| crystal | space group | case | theory | remark | result |
|---|---|---|---|---|---|
| one He atom on free-standing monolayer 1H-WS2 with two S vacancies, one in each face and as close as they can be | - | - | transition-state theory on RPBE-D3(0) on r²SCAN+rVV10 geometries | not checked against measurements; bonds of the sheet break open; rough, by a factor of ten or more; no tunnelling | log10(k/s⁻¹) for crossing the permeation barrier, per pore, from the gas at 1 bar and 25 °C -77.7; log10(k/s⁻¹) for crossing the permeation barrier, per pore, from the gas at 1 bar and 400 °C -30.7 |
| 4H-SiC | P63mc | Al on Si's site next to interstitial C, 4H polytype, charge -1, Cs symmetry | PBEsol at r²SCAN's lattice | - | carbon–carbon bond distance in the defect centre 1.355 angstrom |
| α-cristobalite SiO2(101) with a single-silanol surface concentration of 4.9 × 10¹⁴ cm⁻² | - | reaction O-SiH2I* + H → O-SiHI* + H2 (hydrogen abstraction by a radical; following O-H* + SiH2I2 → O-SiH2I* + HI; the grafted Si is bonded to one O of the surface), simulation cell of area 1.63 nm² | rev-vdW-DF2//r²SCAN+rVV10 | not checked against measurements; no saddle was found | overall Ea (max. rise from any state to a later state, incl. desorption) 0.09 eV |
| OH-terminated amorphous HfO2 (6.7 OH nm⁻²) | - | reaction Hf(NEtMe)4 → HfC12H32N4(H)* (in which the surface's O-H bond parts, with what it took from the surface in brackets; Hf(NEtMe)4 = tetrakis(ethylmethylamido)hafnium) at a full inhibitor layer of acetylacetone (enol) (bound by Hacac + OH* → C5H7O2* + H2O; 3.3 per nm²), less one molecule per cell,, supercell area of 1.19 nm² | r²SCAN+rVV10 | one patch of a glass that a learned potential made | transition-state Bader charge of the reacting O atom -1.31 e; transition-state Bader charge of the reacting H atom 0.55 e; transition-state Bader charge of the reacting Hf atom 2.41 e; transition-state Bader charge of the reacting N atom -1.23 e |
| near-interface C_Si in SiO2/4H-SiC (polar faces) | - | 3.8 Å beneath the SiO2-covered (000-1) C face of 4H-SiC, interface 2, site coordinated to 4 C | HSE06 | one site in one model | M_tot (spin) for charge state 0 0.00 Bohr magnetons; minimum bond length at the C atom (C–C bond), charge state 0 1.651 angstrom; partial charge of the carbon atom from intrinsic atomic orbitals, charge state 0 0.09 e |
| monoclinic (P21/c) Hf0.5Zr0.5O2 with uncompensated vacancies on 1.56% of the O sites | - | clamped to the polar phase's (111) plane at -2% biaxial strain, in its own lowest orientation, one quasi-random Hf16Zr16O63 cell | r²SCAN+rVV10 | the monoclinic phase is strongly distorted | Z*(Hf), mean 5.24 e; Z*(Zr), mean 5.15 e; Z*(O), mean -2.64 e |
| gas-phase dissociation Si(O)MeF → SiOF + CH3 | - | - | PBE0-D3(BJ)//ωB97X-D3(BJ) | not checked against measurements | bond cleavage energy at 0 K 3.69 eV |
| SiF3* → SiF2* + F* on the Si-terminated tetragonal MoSi2(112) surface | - | - | harmonic transition-state theory on RPBE//rev-vdW-DF2 | - | lg(k_fwd/s⁻¹) at 200 °C 5.5; lg(k_fwd/s⁻¹) at 300 °C 6.7; lg(k_fwd/s⁻¹) at 400 °C 7.5; log10 of the backward rate constant in site⁻¹ s⁻¹ at 300 °C and unit coverages 8.6 |
| the reaction RuO(Cp)* → Ru(Cp)* + O* on Ru(0001) | - | - | r²SCAN+rVV10//rev-vdW-DF2 | the same calculation in rev-vdW-DF2 missed its lab check | Ea from the adsorbed reactant 0.17 eV |
| a-InGaZnO4 obtained at a quenching rate of 3 K ps⁻¹ | - | In atom (bonded to 6 O; 2.68 Å from the defect) at interstitial H (charge -1; as a hydroxyl; nearest metals Zn at 2.4 Å, Ga at 2.5 Å, In at 2.6 Å, In at 2.7 Å and Zn at 3.0 Å) | HSE06 on r²SCAN geometries | such values missed their lab check, which had only other elements; a learned potential made the glass; it may ionize in a larger cell; metals trap two of the electrons, and in HSE06 such forms are almost never as stable as charge +1; includes a lasting rearrangement of the glass | nuclear quadrupole interaction constant C_Q(¹¹⁵In) 132 MHz |
| gaseous MoH | - | name: molybdenum monohydride | binary-encounter-Bethe (BEB) theory on Hartree-Fock orbitals with an ωB97M-V threshold | not checked against measurements; Hartree-Fock's electronic state may differ from DFT's | maximum total ionisation cross section by electron impact 6.71 Å²; E(σ_max) for electron-impact ionization 58 eV |
| thermal ALD cycle Mo(C6H6)2/purge/O3/purge/H2/purge for Mo growth on Mo(110) | - | doses: 10 Pa for 2 s then 100 Pa for 10 s then 100 Pa for 10 s, with 5 s purges | a mean-field microkinetic model on rev-vdW-DF2 (worse than guessing on published processes) | this model missed its lab check; the model has no sink for the precursor's carbon, so any that stays limits growth; saturation is unsure, as dense layers rebuild the surface; unlimited, CVD-like growth from an endless supply of gas, with solid C favoured; the precursor alone deposits more if its residues can form a compound | net GPC (Mo, 400 °C) 38 atoms/nm² |
| ZrAl | Cmcm, orthorhombic | randomly distributed substitutional Al on Zr sites, 12% of Zr sites, equivalent to 6.2 per 100 total lattice sites | PBEsol | - | shortest Zr–Zr distance 3.07 angstrom; shortest Zr–Al distance 2.78 angstrom; shortest Al–Al distance 2.54 angstrom |
| Mo-doped m-ZrO2 (space group P21/c), 12.5% Mo and 6.25% charge-compensating vacancies on the cation sites | - | zero stress, one Zr26Mo4O64 special quasirandom structure (SQS) | HSE06 on r²SCAN+rVV10 geometries | not checked against measurements | energy relative to the polar o-phase (Pca2_1) -56.2 meV per formula unit |
| C49-TiSi2 | - | - | r²SCAN + SOC | not checked against measurements | areal ballistic conductance for transport normal to the (111) plane 0.374 ×10¹⁵ S/m²; mean ballistic G/A, averaged over all planes 0.329 ×10¹⁵ S/m² |
| 5-layer stack of MoS2 in AbA BcB CaC AcA CbC stacking | - | bottom-up stacking notation, uppercase anions | r²SCAN+rVV10 | not checked against measurements | EC(K) − E_vac,top -4.551 eV; layer 1 contribution to the CBM (layers counted from the bottom) 100 %; layer 2 contribution to the CBM (layers counted from the bottom) 0.00 %; layer 3 contribution to the CBM (layers counted from the bottom) 0.00 %; layer 4 contribution to the CBM (layers counted from the bottom) 0.00 %; layer 5 contribution to the CBM (layers counted from the bottom) 0.00 % |
| In-Ga-O in the amorphous phase (In:Ga at. ratio 3:1) | - | O atom (bonded to 4 In at 2.13 to 2.19 Å), melt-quench model no. 3, without defects | LAK on r²SCAN geometries | such values missed their lab check; a learned potential made the glass | nuclear quadrupole coupling constant C_Q of ¹⁷O -1.36 MHz |
| ferroelectric Pca2_1 Hf0.5Zr0.5O2(001) film sandwiched between W(111) electrodes under short-circuit conditions | - | 8 cation planes thick, ordered alloy, bcc W strained to fit the film, abrupt single-domain model, polarization counted from cubic fluorite, at the interface that the polarization points away from | r²SCAN+rVV10 | not checked against measurements; the electrode is strained by up to 6.7% | areal density of contacts between zirconium in the film and tungsten in the electrode 8.8 per nm²; shortest distance from a film zirconium atom to an electrode tungsten atom 3.46 angstrom; average Zr(film)–W(electrode) contact distance 3.69 angstrom |
| the gas-phase dissociation AlFBr⁺ → AlBr⁺ + F | - | - | ωB97M-V//ωB97X-D3(BJ) | not checked against measurements | dissociation energy at 0 K 5.60 eV |
| gas-phase dissociative ionization e⁻ + Ti(vinyl)(OMe)3 → Ti(vinyl)(OMe)2 + OCH3⁺ (rearranged) + 2 e⁻ | - | - | ωB97M-V//ωB97X-D3(BJ) | not checked against measurements | thermodynamic threshold energy at 0 K 11.28 eV |
| SiGe (F-43m) at a substitutional Al doping level of 8.7×10²⁰ cm⁻³ (Ge-site dopant fraction x = 3.7%) | - | ordered alloy, neutral dopants in a periodic supercell, undoped r2SCAN lattice parameters, without SOC | TASK on r²SCAN geometries | not checked against measurements | free-hole-to-acceptor ratio p/NA 1 |
| amorphous In-Ga-Zn-O (In:Ga:Zn = 2:1:1) | - | O atom (bonded to 2 In and 2 Zn; 3.06 Å from the defect) at interstitial H (charge -1; as H on metal; nearest metals Ga at 1.6 Å, Zn at 2.4 Å, In at 2.7 Å, In at 3.3 Å and In at 3.3 Å) | r2SCAN | not checked against measurements; a learned potential made the glass; usually not the lowest form at this charge; without the cell's charged background, about 0.2 eV higher per unit of positive charge; with the core hole its sign may differ | initial-state contribution to the O 1s binding energy shift from the average over O atoms in the defect-free film -0.19 eV; O 1s BE shift (initial state only, same atom, defective minus pristine) -0.24 eV |
| self-supporting (101)-cut sheet of tetragonal anatase (I41/amd) TiO2 made up of 4 layers of cations | - | cell: 2×1, cell area: 39 Å², H2O uptake: 5 per face per cell | one-shot HSE06 on r²SCAN+rVV10 orbitals and geometries | not checked against measurements; some molecules are loosely bound and turn easily; sensitive to the arrangement of H; the k-mesh can miss a band edge | average ionization potential of the two surfaces 7.64 eV |
| amorphous In-Ga-Zn-O (In:Ga:Zn = 2:1:3) | - | O atom (bonded to 2 In and 1 Ga; 2.83 Å from the defect) at an O vacancy holding two H (charge +2; as one H on metal and a hydroxyl; the missing O was bonded to 1 In and 3 Zn; nearest metals Zn at 1.7 Å, Zn at 2.2 Å, Zn at 2.2 Å, In at 2.5 Å and Zn at 3.0 Å) | HSE06 on r²SCAN geometries | such values missed their lab check; a learned potential made the glass | nuclear quadrupole coupling constant C_Q of ¹⁷O 3.31 MHz |
| tetragonal (P42/nmc) HfO2 with Nb on 6.25% of the cation sites and N on 3.12% of the anion sites | - | stress-free, one quasi-random Hf30Nb2O62N2 cell | r²SCAN+rVV10 | this method missed its lab check | energy relative to the polar o-phase (Pca2_1) 70.3 meV per formula unit |
| monoclinic ZrO2 | P21/c, monoclinic | Zr monovacancy (V_Zr), N↑ − N↓ equivalent to 1 μB at q = -1 and 0 μB at q = -2, higher-lying local minimum at q = -1 | HSE06 + one-dimensional multiphonon theory | one charge is never the lowest (negative U); the host also self-traps holes; from an extrapolated curve; near or past the s-wave limit, so it only shows fast capture; such values missed their lab check badly, and real capture can be far faster | direct multiphonon hole capture cross-section at room temperature, charge state -2 1.5e-14 cm²; direct multiphonon hole capture cross-section at 150 K, charge state -2 2.1e-14 cm²; direct multiphonon hole capture cross-section at 450 K, charge state -2 1.4e-14 cm²; nonradiative hole capture coefficient at room temperature, direct multiphonon emission, for a centre initially in charge state -2 9.8e-08 cm³/s; local Arrhenius activation energy of the cross-section for capturing a hole at charge -2, near 300 K -0.01 eV |
| diamond cubic Si | Fd-3m, cubic | Re at a substitutional site (Re_Si), -1 charge state, 1 × 10²⁰ defects per cm³, excluding phonon scattering by free carriers | PBEsol (partly with r²SCAN force constants) + T-matrix and Boltzmann transport | the same calculation in r2SCAN missed its lab check on dopants that give free carriers; from a small supercell, whose images affect the defect strongly | average phonon-defect relaxation rate 1/τ at 1 THz, mass mismatch only 1.5 ns⁻¹; average phonon-defect relaxation rate 1/τ at 1.5 THz, mass mismatch only 15 ns⁻¹; average phonon-defect relaxation rate 1/τ at 2 THz, mass mismatch only 270 ns⁻¹; average phonon-defect relaxation rate 1/τ at 3 THz, mass mismatch only 79 ns⁻¹; average phonon-defect relaxation rate 1/τ at 4 THz, mass mismatch only 50 ns⁻¹; average phonon-defect relaxation rate 1/τ at 6 THz, mass mismatch only 59 ns⁻¹ |
| gas-phase dissociative electron attachment e⁻ + InMe2(O2CH) → InMe(O2CH)⁻ + CH3 | - | - | B2GP-PLYP-D3(BJ)//ωB97X-D3(BJ) | not checked against measurements | thermodynamic threshold energy at 0 K 0.80 eV |
| reaction Rh(EtCp)* → Rh* + (EtCp)* on Rh(211) | - | - | harmonic transition-state theory on RPBE//rev-vdW-DF2 | an earlier saddle may be higher | lg(k_fwd/s⁻¹) at 200 °C 5.7; lg(k_fwd/s⁻¹) at 300 °C 6.9; lg(k_fwd/s⁻¹) at 400 °C 7.8; log10 of the backward rate constant in site⁻¹ s⁻¹ at 300 °C and unit coverages 7.9 |
| Ta | Im-3m, cubic | randomly distributed O interstitials, 3.0 for every 100 atomic sites of the perfect crystal | PBEsol | - | shortest O–O distance 3.12 angstrom; shortest O–Ta distance 2.00 angstrom; shortest Ta–Ta distance 2.61 angstrom |
| the aqueous oxidation of the Si-Si bond of SiH2(OH)-SiH2F (a cluster model of silicon) by H2O2 | - | 3 further explicit waters, etchant at 1 mol/L, multistep oxidation | ωB97M-V/SMD//B3LYP-D4 | this method missed its lab check; the change with temperature is unreliable | ΔG‡ at 80 °C (maximum rise in G from the reactants or any prior minimum) 79.0 kJ mol⁻¹; lg(k/s⁻¹) per bond from Eyring theory at 80 °C and c(etchant) = 1 mol/L 1.2 |
| cyclo[CH(SiH2)CHCHCHCH] adsorbed on Si-terminated NbSi2(10-12) | - | - | optB88-vdW//rev-vdW-DF2 | the same calculation in rev-vdW-DF2 missed its lab check | formation energy referenced to gas-phase SiH4, CH4 and H2 4.12 eV |